When vanadium on a lattice site in Cu (copper) (12.5% V substitution) is calculated with r2SCAN+SOC, the D(E) averaged from about 0.4 eV below to about 0.4 eV above E_F is 0.469 states/eV per atom, the net spin magnetisation per cell is 3.057 μB, the maximum local spin moment is 2.288 μB and the maximum absolute local orbital moment is 0.015 μB. When neutral carbon at an interstitial site in triclinic Ag3 Ga2 Sr1 (space group P1̄) (24 atoms/cell) is calculated with HSE06, the D(E) averaged from about 0.4 eV below to about 0.4 eV above E_F is 0.349 states/eV per atom. We ran r2SCAN on a substitutional antimony impurity at the bismuth site in trigonal As1 Bi2 Zr6 (space group P31m) (1/6 substitution) and found that its D(E) averaged from about 0.4 eV below to about 0.4 eV above E_F is 0.773 states/eV per atom. We ran r2SCAN on a substitutional antimony impurity at the silicon site in tetragonal Ca3 Co4 Si4 (space group I4̄2m) (1/12 substitution) and found that its D(E) averaged from about 0.4 eV below to about 0.4 eV above E_F is 0.516 states/eV per atom. When ZrCu7Al5 (space group C2) is calculated with optB86b-vdW, the D(E) averaged from about 0.4 eV below to about 0.4 eV above E_F is 0.294 states/eV per atom. When hexagonal Mn3 Nb2 Pd1 (space group P6₃/mmc) is calculated with HSE06, the D(E) averaged from about 0.4 eV below to about 0.4 eV above E_F is 0.649 states/eV per atom. When Nb4B2SnAs (space group P-6m2) is calculated with PBEsol, the D(E) averaged from about 0.4 eV below to about 0.4 eV above E_F is 0.351 states/eV per atom. We ran r2SCAN on a substitutional iridium impurity at the platinum site in tetragonal Co1 Cu2 Pt1 (space group P4mm) (1/8 substitution) and found that its D(E) averaged from about 0.4 eV below to about 0.4 eV above E_F is 0.601 states/eV per atom, its spin polarisation of the electronic states near the Fermi level is -41.82 %, its net spin magnetisation per cell is 17.35 μB and its maximum local spin moment is 2.045 μB. We ran r2SCAN on a substitutional phosphorus impurity at the boron site (site 1 of 4) in orthorhombic B6 Fe5 Ni1 (space group Amm2) (1/18 substitution) (remark: doubtful: it relaxed to a cell whose proportions differ from the given one's by over 8%) and found that its D(E) averaged from about 0.4 eV below to about 0.4 eV above E_F is 0.445 states/eV per atom, its spin polarisation of the electronic states near the Fermi level is -39.39 %, its net spin magnetisation per cell is 26.33 μB and its maximum local spin moment is 2.117 μB. When monoclinic C6 Nb2 Sc3 Ta1 (space group C2/m) is calculated with rev-vdW-DF2, the D(E) averaged from about 0.4 eV below to about 0.4 eV above E_F is 0.169 states/eV per atom. When tetragonal Ge2 Nb1 Si14 Ta2 W5 (space group P4mm) (two widely spaced dopants) is calculated with AM05, the D(E) averaged from about 0.4 eV below to about 0.4 eV above E_F is 0.235 states/eV per atom. When orthorhombic Ni1 Pd1 Te1 (space group Pnma) is calculated with r2SCAN+rVV10, the D(E) averaged from about 0.4 eV below to about 0.4 eV above E_F is 0.476 states/eV per atom.